DFT results

formula  space group  case  functional  remark  computed VBM–CBM gap [eV]  experiment
NaGa(SO4)2  C2/m  -  HSE  -  6.66  -
Al2(CN2)3  R-3c, rhombohedral  -  HSE  -  4.19  -
PrLu8Y7O16(O2)8  Cm, monoclinic  -  HSE  4f levels left out  5.72  -
Os2Ge  Pnma, orthorhombic  -  HSE  -  0.00  -
rhombohedral LaGaO3  -  start: r²SCAN  GW (G₀W₀@r2SCAN)  -  5.95  LaGaO3 (orthorhombic perovskite, Pnma): band gap 4.4 eV
MgZn4O5  Cmc21  -  DD-RSH-CAM with spin-orbit coupling  -  4.57  Zn0.8Mg0.2O (alloy, wurtzite, P63mc): optical gap 3.75 eV (film, 300 K, nominal composition, Mg fraction 0.1725 by EDX, Tauc plot of absorption)
CrGe2  P6_222, hexagonal  -  GGA-PBEsol  -  0.21  -
BaAs2S4  P2_1/c, monoclinic  -  HSE  -  2.17  -
Hf2Rh5Ga  Pbam, orthorhombic  -  r²SCAN  -  0.00  -
Cu2SiSeS2  Imm2, orthorhombic  -  HSE  -  1.27  -
LiNiSnO4  Imma, orthorhombic  -  HSE  -  2.21  -
La2SeF4  R-3m, rhombohedral  -  r²SCAN  -  3.39  -